DFT results

Cu2YbSi2 [I4/mmm, tetragonal] / r2SCAN meta-GGA / formation energy -0.54 eV/atom
CuPd2Hf [I4/mmm, tetragonal] / vdW-DF3-opt1 (remark: doubtful: it includes the strain energy of another functional's geometry) / formation energy -0.67 eV/atom
Fe3Ti2As2 [R3m, rhombohedral] / vdW-DF2 / formation energy -0.34 eV/atom
AlZn2AgLa4 [C2/m, monoclinic] / r²SCAN+SOC (remark: doubtful: it includes the strain energy of another functional's geometry) / formation energy -0.32 eV/atom